With PBEsol, we obtain for ordered Sn$_{0.5}$Ge$_{0.5}$O$_{2}$(100) in Cmmm (9.7 Å film) an ionization potential of 7.77 eV.

With HSE06, we obtain for ordered AlP$_{0.5}$As$_{0.5}$(11$\bar{2}$0) in R3m (9.9 Å film) an ionization potential of 5.96 eV.